Calculated properties

Within r²SCAN with HSE06 band edges, a Nb substitutional on Zr in La2Zr2O7 in #12 is found to have a (+/0) defect level above the top of the valence band of 4.74 eV, a (+/0) defect level below the bottom of the conduction band of 0.90 eV and a (0/-) defect level below the bottom of the conduction band of 0.31 eV.